Calculated properties

(10-12) Hf2TiMo3C6 surface in P63/mcm by DFT (r2SCAN) → E_vac − E_F 4.02 eV
(0 1 0) Ti2TaSiB2 surface in Cmcm by DFT (r2SCAN) → E_vac − E_F 3.73 eV
TbCoGe2 in Cmcm, (151) surface, no spin by DFT (r2SCAN) → E_vac − E_F 4.17 eV
NaCu4Zn5Sn2 in P4/mbm, (100) surface by DFT (r2SCAN) → E_vac − E_F 3.77 eV